Simulation summary

a Si dangling bond (backed by two O and one Si) near the interface of SiO2 on Si0.75Ge0.25(110) strained to Si, 1.4 Å into the amorphous SiO2 from interface 1, total charge 0, reaction: Si-H + NH3 → Si-NH2 + H2 by r2SCAN+rVV10 (remark: one path at one site in one model; an end point may not be fully relaxed; not checked against measurements) -> energy of the initial state relative to the neutral passivated site alone and NH3 in the gas -0.02 eV, energy of the final state relative to the neutral passivated site alone and NH3 in the gas -0.05 eV